We ran GGA-PBEsol on PtAu [#166] and found that its formation energy is 0.03 eV per atom.